DFT results

Within PET-OMat-S (machine-learned potential), the (110) surface of BeAlB (F-43m) (8.7 Å film) is found to have a surface energy γ of 1.93 J m-2. a (11-20)-oriented AlInO3 surface (R3c, rhombohedral) (5.2 Å film) was studied in PBE, where its surface energy γ equals 1.11 J m-2. Within PBEsol, a (001)-oriented HfZrO4 surface (P2/c, monoclinic) (10.6 Å film) is found to have a surface energy γ of 1.29 J m-2. Within PBEsol, a (001)-oriented rock salt CdS surface (Fm-3m, cubic) (10.8 Å film) is found to have a surface energy γ of 0.37 J m-2. Within WC, a (11-20)-oriented CaKCO3F surface (P-6m2, hexagonal) (10.3 Å film) (remark: doubtful: it includes the strain energy of another functional's geometry) is found to have a surface energy γ of 0.52 J m-2. The (100) surface of LaPdGa3 (I-4m2) (8.5 Å film) was studied in MACE-MPA-0 (machine-learned potential), where its surface energy γ equals 0.96 J m-2. Within PET-OMat-S (machine-learned potential), a (110)-oriented AlAg2Sc surface (Fm-3m, cubic) (4.6 Å film) is found to have a surface energy γ of 1.06 J m-2. The (11-20) surface of NiCuAl (P3m1) (4.0 Å film) was studied in PET-OMat-S (machine-learned potential), where its surface energy γ equals 1.59 J m-2. Within PBEsol, the (001) surface of rutile GeO2 (P42/mnm) (5.8 Å film) is found to have a surface energy γ of 1.48 J m-2. a (110)-oriented B2 RuTi surface (10.8 Å film) was studied in LDA (remark: doubtful: it includes the strain energy of another functional's geometry), where its surface energy γ equals 3.03 J m-2. a (110)-oriented zinc blende BiGa surface (4.6 Å film) was studied in PBE+D3(BJ) (remark: doubtful: it includes the strain energy of another functional's geometry), where its surface energy γ equals 0.44 J m-2. Within PET-MAD-S 1.6 (machine-learned potential), a (11-20)-oriented ZnPbS2 surface (R3m, rhombohedral) (7.8 Å film) is found to have a surface energy γ of 0.32 J m-2. Within PBE, the (11-20) surface of Ga2AlAsSb2 (P3m1) (6.4 Å film) (remark: doubtful: it includes the strain energy of another functional's geometry) is found to have a surface energy γ of 0.53 J m-2. Within PBEsol, a (11-20)-oriented CuPt-type AlInP2 surface (4.0 Å film) is found to have a surface energy γ of 0.66 J m-2. a (100)-oriented Bi2Ca2Sr2O surface (Imm2, orthorhombic) (4.8 Å film) was studied in PET-OMat-S (machine-learned potential), where its surface energy γ equals 0.48 J m-2. a (11-20)-oriented hexagonal close-packed Zr surface (8.0 Å film) was studied in PBEsol, where its surface energy γ equals 1.84 J m-2. In the lab, Zr (α (hcp), P63/mmc) shows a mean surface energy of 1.9 J/m². a (110)-oriented Al2CuIr surface (P4/mmm, tetragonal) (8.4 Å film) was studied in PBE (remark: doubtful: it includes the strain energy of another functional's geometry), where its surface energy γ equals 1.50 J m-2. Within PBEsol, a (11-20)-oriented WC-type NbN surface (4.4 Å film) is found to have a surface energy γ of 3.24 J m-2. Within MACE-MPA-0 (machine-learned potential), a (010)-oriented Sn2CuPt surface (Pnnm, orthorhombic) (10.7 Å film) is found to have a surface energy γ of 0.72 J m-2. Within PET-OMAD-S (machine-learned potential), a (11-20)-oriented Cd2SeTe surface (P3m1, trigonal) (6.8 Å film) is found to have a surface energy γ of 0.26 J m-2. Within PBEsol, the (11-20) surface of NaMoSO (R3m) (4.6 Å film) is found to have a surface energy γ of 0.53 J m-2. a (0001)-oriented SnMn3 surface (P6_3/mmc, hexagonal) (4.2 Å film) was studied in PBEsol, where its surface energy γ equals 1.85 J m-2. Within LDA, the (100) surface of TiSi (Cmmm) (3.6 Å film) (remark: doubtful: it includes the strain energy of another functional's geometry) is found to have a surface energy γ of 2.07 J m-2. a (11-20)-oriented Bi2ZrCa surface (R-3m, rhombohedral) (8.6 Å film) was studied in PBE, where its surface energy γ equals 0.67 J m-2. Within PBEsol+D3(BJ), a (100)-oriented AlGa2P3 surface (I-4m2, tetragonal) (5.8 Å film) (remark: doubtful: it includes the strain energy of another functional's geometry) is found to have a surface energy γ of 1.26 J m-2. Within PBE, a (100)-oriented BiAu3 surface (Pmmn, orthorhombic) (9.3 Å film) is found to have a surface energy γ of 0.65 J m-2. Within PET-MAD-S 1.6 (machine-learned potential), a (001)-oriented r-Al2Ti surface (6.0 Å film) is found to have a surface energy γ of 1.71 J m-2. a (11-20)-oriented VInC2 surface (R3m, rhombohedral) (5.1 Å film) was studied in LDA (remark: doubtful: it includes the strain energy of another functional's geometry), where its surface energy γ equals 1.90 J m-2. Within PBEsol, a (100)-oriented MoW surface (Cmmm, orthorhombic) (9.4 Å film) is found to have a surface energy γ of 3.93 J m-2. a (11-20)-oriented Zr4CN3 surface (R-3m, rhombohedral) (6.5 Å film) was studied in PBE, where its surface energy γ equals 2.76 J m-2. a (110)-oriented HfSnO4 surface (I4_1md, tetragonal) (9.7 Å film) was studied in PET-OMat-S (machine-learned potential), where its surface energy γ equals 1.19 J m-2. a (001)-oriented Al2NiCo surface (P2_1, monoclinic) (13.7 Å film) was studied in PBEsol, where its surface energy γ equals 2.72 J m-2.